Simulation summary

Within PET-OMAD-S+D3(BJ) (machine-learned potential), BaSeBr (space group Immm) is found to have a formation enthalpy of -1.93 eV per atom.
AuInTi (space group F-43m, cubic) was studied in PET-OMAD-S (machine-learned potential), where its minimum optical phonon frequency ω_min at the Γ point (imaginary modes negative) equals 171.6 1/cm, its mean κ_lat (T = 300 K) equals 14.85 W/(m K) and its lattice thermal conductivity (κxx + κyy + κzz)/3 at room temperature with one isotope per element equals 14.90 W/(m K).
Within PBEsol, K2PbSTe (space group P21/m, monoclinic) is found to have a mh* (harmonic average over directions) of 0.605 m_0, a GH of 6.90 GPa, a Hill-averaged Young's modulus of 17.83 GPa, a highest zone-center phonon frequency of the computed cell of 284.9 1/cm, a Poisson's ratio (Voigt–Reuss–Hill average) of 0.292 and a longitudinal wave velocity of the polycrystalline aggregate of 2.455 km s⁻¹.
CdF6Rh (space group R-3, rhombohedral) was studied in LDA, where its electronic density of states near the Fermi level (within about 0.2 eV) equals 0.852 states/eV per atom, its spin polarization near EF equals -92.68 % and its highest spin moment of any atom equals 0.654 μB.
Br2ClLu (space group P1, triclinic) (on the lattice of InBr2Cl) was studied in r²SCAN+rVV10 (remark: without LO-TO splitting), where its highest Γ-point phonon frequency equals 256 1/cm.
Within PBEsol, AlLuNb2O8 (space group Cm, monoclinic) (on the lattice of LuGaNb2O8) is found to have a minimum optical phonon frequency ω_min at the Γ point (imaginary modes negative) of 85.47 1/cm, a ⟨ε∞⟩ of 4.334 and a mean long-wavelength refractive index of 2.082.
CaGaH5 (space group F-43m, cubic) was studied in HSE06, where its formation enthalpy equals -0.10 eV per atom.
Within MS-B86bl, Ag2CaCu2 (space group I4/mmm, tetragonal) is found to have an average volume per atom of 18.9 Å³ per atom.
Within rigid-ion Morse (force field), O4SnZr (space group I-4m2, tetragonal) (+1.6% biaxial strain in the (001) plane) is found to have an average volume per atom of 14.0 Å³ per atom.
K2CdSiSe4 (space group I-42m) (on the lattice of K2CdSiTe4) was studied in DD-RSH-CAM, where its calculated band gap equals 3.46 eV.
Au3Fe (space group Pmmn, orthorhombic) was studied in r2SCAN, where its calculated band gap equals 0.00 eV.
Within LDA, AuMg4Pt3Sb4 (space group P-43m, cubic) is found to have a formation enthalpy of -0.68 eV per atom.
NiAs-type niobium monosulfide (-3% biaxial strain in the (10-10) plane) was studied in r2SCAN (remark: without LO-TO splitting), where its highest Γ-point phonon frequency equals 403 1/cm.
Within SevenNet-l3i5+D3(BJ) (machine-learned potential), MgThI2Br4 (space group C2/m) is found to have a formation enthalpy of -1.70 eV per atom.
Within PBEsol+SOC, InLaYZn (space group F-43m, cubic) is found to have a formation enthalpy of -0.41 eV per atom.
Within revM11, AsBSi2 (space group I-42d, tetragonal) is found to have a calculated band gap of 4.56 eV.